Simulation summary

elementary step SiI3CH2CHCH2* → CH2CHCH2* + SiI3* on NiSi(111) with mixed Ni/Si termination
functional: RPBE//rev-vdW-DF2
intrinsic activation energy of the surface step, from the adsorbed reactant: 1.26 eV
saddle-point energy with respect to the gaseous reactant: 0.84 eV